First-principles data

PBE+D3 gives a (11-20)-oriented SnCd2Se2Te surface (P-3m1) (slab thickness = 4.2 Å) (remark: doubtful: it includes the strain energy of another functional's geometry) a specific surface energy of 0.4 J m-2. PET-OMat-S (machine-learned potential) predicts that the (100) surface of TiMoSi2 (Pmn21) (7.9 Å film) has a specific surface energy of 1.8 J m-2. GGA-PBEsol predicts that a (110)-oriented MnCoNi2B2 surface (Fmm2) (slab thickness = 7.2 Å) has a specific surface energy of 2.8 J m-2. EAM (force field) predicts that a (101)-oriented γ-TiAl surface (slab thickness = 13.9 Å) has a specific surface energy of 1.1 J m-2. revPBE+D3(BJ) gives a (100)-oriented rutile SnO2 surface (P4_2/mnm) (slab thickness = 9.7 Å) (remark: doubtful: it includes the strain energy of another functional's geometry) a specific surface energy of 1.5 J m-2. GGA-PBE gives a (100)-oriented TiIrSi2 surface (Pmn2_1) (slab thickness = 5.9 Å) a specific surface energy of 1.4 J m-2. PET-OMat-S (machine-learned potential) predicts that the (11-20) surface of Ga3Al2P3As2 (R3m) (5.8 Å film) has a specific surface energy of 0.7 J m-2. LDA predicts that the (10-10) surface of PdNi (R-3m) (5.4 Å film) (remark: doubtful: it includes the strain energy of another functional's geometry) has a specific surface energy of 2.5 J m-2. PET-OMat-S (machine-learned potential) gives the (10-10) surface of Ta2GaC MAX phase (P63/mmc) (10.7 Å film) a specific surface energy of 2.7 J m-2. GGA-PBEsol predicts that the (100) surface of ZrPtSi2 (Pmn21) (8.1 Å film) has a specific surface energy of 1.4 J m-2. PET-OMat-S (machine-learned potential) predicts that the (100) surface of WGeSi (I4mm) (6.5 Å film) has a specific surface energy of 2.2 J m-2. PET-MAD-S 1.6 (machine-learned potential) predicts that a (010)-oriented ordered Nb0.5Ta0.5Si surface (Amm2) (slab thickness = 6.5 Å) has a specific surface energy of 2.3 J m-2.